Computed values

bare W(110), surface W atom (bonded to 10 W, and to 2 C of the adsorbate; 0.1 Å above the adsorbate-free surface's top heavy atom; one of 2 alike) beside intact adsorbed PhSH, coverage 0.88 per nm² by r²SCAN on r²SCAN+rVV10 geometries (remark: at best metastable, as a reacted form is lower) -> ground-state Bader charge of W 0.27 e, Bader charge of W with the core hole (hole charge included) -0.32 e, full span of initial-state W 4f7/2 XPS shifts within the set of like atoms (highest − lowest) 0.10 eV